Calculated properties

LAK on r2SCAN geometries gives an O atom (bonded to 1 In, 1 Ga and 2 Zn at 1.82 to 2.32 Å) in a-In–Ga–Zn–O with cation ratio In:Ga:Zn = 1:3:2 (defect-free quenched configuration #4) (remark: such values missed their lab check; a learned potential made the glass; the sign means little, as η is near 1) a ¹⁷O C_Q of 2.90 MHz.
CCSD(T)//ωB97X-D3(BJ) gives the gas-phase ion-pair formation e⁻ + HNMe2 → NMe2⁺ + H⁻ + e⁻ (parent molecule: dimethylamine) (remark: not checked against measurements; a ground state's spin is unsure; the ion is taken intact, though it has a lower isomer) a 0 K thermochemical limit for the reaction of 12.18 eV.
DFT-r2SCAN predicts that Si at the Li position (SiLi) in trigonal LiNbO3 has a QTAIM charge of the Si atom with the defect in the +3 charge state of 3.32 e.
transition-state theory on r2SCAN+rVV10 gives the reaction N-H* + WOCl4 → N-WOCl3* + HCl on non-crystalline Si3N4 with 4.3 surface NH2 and 4.3 surface NH per square nanometer (1.16 nm² periodic slab, gas held at 10 Pa) (remark: this method missed its lab check on sticking probabilities; includes a surface proton's move; its edge-sharing tetrahedra may be unusually reactive; one patch of a glass that a learned potential made; the saddle may be that of another motion; the slab has a lower form) a log10 of the net rate per site in s⁻¹ at 150 °C, ignoring competing reactions of -0.4, a log10 of the net rate per site in s⁻¹ at 250 °C, ignoring competing reactions of 2.7, a log10 of the net rate per site in s⁻¹ at 350 °C, ignoring competing reactions of 4.0 and a log10 of the net rate per site in s⁻¹ at 450 °C, ignoring competing reactions of 4.0.